Computed values

According to r2SCAN, cubic RbYRuH6 [F-43m] has a static dielectric constant of 45.